Within r2SCAN+rVV10, AgTiVO5 in P21/c is found to have a calculated band gap of 1.91 eV.
orthorhombic CdSe₂TeZn₂ in Cmc2₁ was studied in r2SCAN+rVV10, where its bulk modulus B equals 58 GPa.
hexagonal Be₁₇Mo₂ in P6₃/mmc was studied in r2SCAN, where its formation energy from the elements equals -0.14 eV atom⁻¹.
Within r2SCAN, V2GaSn in Cmmm is found to have a magnetization M of 0.00 μB/atom.
a (100)-oriented tetragonal Co₄Pd surface in I4/m was studied in r2SCAN+rVV10, where its workfunction equals 4.49 eV.
Within r2SCAN, trigonal Ba₂O in P3m1 is found to have an atomic volume of 34.1 Å³ per atom.
tetragonal Cr₃Ni₃Pd in I4mm was studied in r2SCAN, where its atomic volume equals 12.3 Å³ per atom.
Within r2SCAN, Ca2Ni6AlO14 in P21/m is found to have a formation energy from the elements of -1.62 eV atom⁻¹.